DFT results

MACE-MPA-0+D3(BJ) (machine-learned potential) predicts that CsNaTa2O6 (Fm-3m) has a volume of 13.3 Å³/atom.